Computed values

## an extra La atom in amorphous Ir45Ta55, relaxed from the largest voids, mean over sites
r²SCAN results
remark: a learned potential made the glass
Bader charge of La at the saddle point of the lowest-barrier hop: 1.07 e
Bader volume of La at the transition state of the easiest hop: 19.3 Å^3
on-site magnetic moment of lanthanum at the saddle point of the lowest-activation-energy hop: 0 μ_B
NN distance of La (saddle point, lowest-barrier hop): 2.70 Å

## ruthenium monosilicide (RuSi) in Pm$\bar{3}$m, vacancy-assisted lanthanum migration, Ru-site substitutional–vacancy pair, vacancy also on the Ru site
r²SCAN results
Bader atomic charge of lanthanum in the transition-state configuration: 0.94 e
μ(La) at the transition state: 0 μ_B
defect relaxation volume in the saddle-point configuration: 25.3 Å^3
shortest La–Si separation in the transition-state geometry: 2.56 Å
shortest La–Ru separation in the transition-state geometry: 2.98 Å